crystal; space group; case; method; remark; result
Cd7Ge; P4/mmm; on the lattice of Cd7Sn; r2SCAN meta-GGA; doubtful; density of states N(E) averaged over approximately E_F ± 0.2 eV 0.395 states/eV per atom
BaPd2PAs; P4/mmm; +1% biaxial strain in the (001) plane; GGA-PBE; doubtful; density of states N(E) averaged over approximately E_F ± 0.2 eV 0.370 states/eV per atom
Co₃Pd₄Ni₃; Cm; -; DFT-LDA; -; "density of states N(E) averaged over approximately E_F ± 0.2 eV 1.238 states/eV per atom; spin polarization P close to the Fermi level -74.62 %; largest local spin magnetic moment μ_spin 1.831 Bohr magnetons"
CdIn; P-6m2; -; r2SCAN meta-GGA; -; density of states N(E) averaged over approximately E_F ± 0.2 eV 0.425 states/eV per atom